At the DFT-r2SCAN level, vacancy-mediated migration of beryllium in cubic NTi (space group #225) (N-site substitutional–vacancy pair, vacancy also on the N site) (remark: not checked against measurements) shows an Eb(solute–vacancy), with Eb > 0 for attraction of 0.08 eV. At the DD-PBE0 on HSE06 geometries level, a complex of a lanthanum substitutional on hafnium and a gallium substitutional on hafnium (La_Hf–Ga_Hf) in HfO4Zr (space group #7) (polar orthorhombic phase, Hf and Zr in alternate (001) planes, charge -1, spin 1/2, about C1 symmetry, nucleus: O with 1 Ga at 1.93 Å, 1 O at 2.09 Å, 1 Zr at 2.13 Å and 1 La at 2.44 Å, 2.09 Å from the atom with the most spin) (remark: this charge is never the stable one) shows an a_iso(¹⁷O) of -70.2 MHz, a uniaxial hyperfine constant b of the oxygen-17 nucleus (A∥ = a + 2b) of -70.7 MHz and a spin density integrated over the atom's Voronoi cell of 0.435 electrons. According to HSE06-D3(BJ)//r2SCAN+rVV10 with a ωB97M-V cluster correction, the etch step (*N)2SiF2 + HF(g) → (*N)SiF3 + *NH (HF breaking the Si-N back bond; once the site has reacted with 1 HF) on (10-10) face of beta-Si3N4 carrying 4.5 NH2 and 4.5 NH groups per square nanometer (lateral cell size: 1.32 nm²) (remark: not checked against measurements) has an energy change on adsorption of the intact reactant (negative if bound) of -0.82 eV and a reaction energy from separated reactants to product of -1.03 eV. According to DFT (LDA), Na/Ta co-doped SrTiO3 perovskite (1 Na replacing Sr and 1 Ta replacing Ti per 8 f.u.) (single SQS, zero stress, space group Cm, pseudocubic a ≤ b ≤ c) (remark: the same calculation in r2SCAN+rVV10 missed its lab check; the cell is polar, so this may be a frozen ferroelectric's response; its symmetry isn't settled; omits the quantum motion that keeps real SrTiO3 non-polar) has a soft-mode wavenumber along a of 77 cm⁻¹, a soft-mode frequency along the b axis of 24 cm⁻¹, a soft-mode frequency ωs in the c direction of 24 cm⁻¹, a soft-mode fraction of the ionic dielectric tensor component ε_ion,aa of 0.48, a relative contribution of the soft mode to the lattice dielectric constant along b of 0.13 and a soft-mode fraction of the ionic dielectric constant along c of 0.13. According to r2SCAN on HSE06 geometries, a complex of a tin substitutional on hafnium and a lanthanum substitutional on hafnium (Sn_Hf–La_Hf) in monoclinic HfO2 (charge 0, spin 1/2, about C1 symmetry, nucleus: La with 7 O at 2.23 to 2.48 Å, part of the defect, 4.45 Å from the atom with the most spin) (remark: the isotropic part lacks core polarization) has an A_iso(¹³⁹La) of 102 MHz and a lanthanum-139 axial hyperfine parameter b (with A∥ = a + 2b) of 27.2 MHz. According to HSE06 on r2SCAN geometries, an In atom (bonded to 5 O at 2.04 to 2.29 Å) in amorphous In-Ga-Zn-O (In:Ga:Zn = 1:4:1) (non-defective cell, melt-quench realization 4) (remark: such values missed their lab check, which had only other elements; a learned potential made the glass) has a ¹¹⁵In quadrupolar coupling constant C_Q of -351 MHz. At the RPBE level, a single Ni atom adsorbed at a close-packed step of V(110) (remark: the same calculation in r2SCAN+rVV10 missed its lab check on metal adatoms; the adatom is metastable, as it's lower once it enters or rearranges the surface; the program warned about an electronic state) shows an E_ads at the step foot (vs. free atom, negative = bound) of -4.711 eV. At the ωB97M-V//r2SCAN+rVV10 level, Sn(NMe2)4 adsorbed on hydroxylated wurtzite ZnO(0001), with 5.6 bridging OH per nm² (molecularly adsorbed at 0.92 per nm²) (remark: not checked against measurements; the slab has an unscreened polarization field; a bond of the surface opens) shows an adsorption energy (negative if bound) of -2.80 eV. According to RPBE, C diffusion along the coherent interface of Ir(111) with Ru(0001) (matched at 1:1 surface cells, rotated by 0°, Ru strained by 0.5% and 0.5%) (remark: the same calculation in r2SCAN missed its lab check; an idealized interface) has an Ea along [-101], with any defect formation energy included of 1.26 eV, an Ea along [1-21], with any defect formation energy included of 1.26 eV, a change in diffusion activation energy from bulk to boundary (direction of lowest activation energy) of -0.23 eV and a segregation-corrected activation energy difference, Qgb + E_seg − Q_bulk (easiest direction) of -0.67 eV. According to rev-vdW-DF2 on r2SCAN+rVV10 geometries, one H2 molecule in glassy GeSe2 (most favorable site in one cell, center to nearest glass atom 3.15 Å before insertion, shortest contact after insertion 3.05 Å for H–Se) (remark: not checked against measurements; a learned potential made the glass) has a dissolution energy (referenced to the free gas, negative if favorable) of -0.12 eV. According to HSE06 ΔSCF on r2SCAN geometries, an O atom (neighbours Zn at 1.92 Å (which has 3 O), In at 2.06 Å (6 O), In at 2.09 Å (4 O); 2.63 Å from the defect) at an O vacancy (charge +2; the missing O was bonded to 3 In; nearest metals In at 2.4 Å, In at 2.5 Å, Zn at 2.8 Å, In at 3.2 Å and In at 3.4 Å) in amorphous In-Zn mixed oxide with a molar In-to-Zn ratio of 2:1 (remark: not checked against measurements; a learned potential made the glass; without the cell's charged background, about 0.2 eV higher per unit of positive charge) has an O 1s core-level binding energy shift relative to the O average in the defect-free film of 0.46 eV. According to DFT-PBEsol, a nitrogen interstitial defect (N_i) in wurtzite BeO (at the energy minimum of the migration path) (remark: not checked against measurements) has a lowest diagonal component of the elastic dipole tensor in its principal axes, for charge state -1 and a Fermi level at the valence band edge (positive if it swells the crystal) of 14.1 eV, a middle principal elastic dipole moment at charge -1, Fermi level at VBM (sign convention: positive expands the crystal) of 17.0 eV and a largest elastic dipole eigenvalue at charge -1, Fermi energy at the valence-band maximum (positive if the lattice expands) of 27.9 eV. According to LAK on r2SCAN geometries, a Zn atom (with a share of the trapped electrons; neighbours O at 1.94, 1.96 and 2.09 Å; nearest metal Ga at 2.43 Å; 4.21 Å from the defect) at interstitial H (charge -1; as a hydroxyl; nearest metals Ga at 2.5 Å, Zn at 2.5 Å, In at 3.0 Å, In at 3.0 Å and Ga at 3.0 Å) in amorphous In-Ga-Zn-O (In:Ga:Zn = 1:3:6) (remark: such values missed their lab check; a learned potential made the glass; it may ionize in a larger cell; metals trap two of the electrons, and in HSE06 such forms are almost never as stable as charge +1) has a QCC C_Q for Zn-67 of -16.2 MHz and an EFG asymmetry parameter η of 0.71. According to DFT-HSE06, an O vacancy in the interfacial region between an amorphous Al2O3 film and the ZnO(11-20) substrate (ZnO side of interface 1, depth 3.8 Å, 4 Zn first neighbours) (remark: one site in one model; a metastable level; this method missed its lab check) has a vertical charge transition level above the ZnO VBM (charge +2 → +1) of 2.88 eV, a Franck-Condon relaxation energy in charge state +1 after the vertical transition from +2 of 0.83 eV, a vertical charge transition level above the ZnO VBM (charge +1 → +2) of 0.63 eV, a Franck-Condon relaxation energy in charge state +2 after the vertical transition from +1 of 1.42 eV and an offset ΔQ of the potential energy minima in the configuration coordinate diagram, +2/+1 of 6.8 amu^½ Å. According to PBEsol on HSE06 geometries, Nb on Zr's site next to interstitial F in monoclinic ZrO2 (space group P21/c) (charge -1, spin 1/2, about C1 symmetry, nucleus: O with 3 Zr at 2.16 to 2.26 Å and 1 Nb at 2.19 Å, 2.19 Å from the atom with the most spin) has an a_iso(¹⁷O) of 1.78 MHz, a uniaxial hyperfine constant b of the oxygen-17 nucleus (A∥ = a + 2b) of -3.56 MHz, a ¹⁷O quadrupole coupling constant of -0.82 MHz and a spin density integrated over the atom's Voronoi cell of 0.037 electrons. At the DFT-PBEsol level, one adsorbed Rh atom on an Pd(100) substrate (remark: the same calculation in r2SCAN+rVV10 missed its lab check on metal adatoms) shows an atomic adsorption energy with respect to the isolated atom (negative means binding) of -5.046 eV.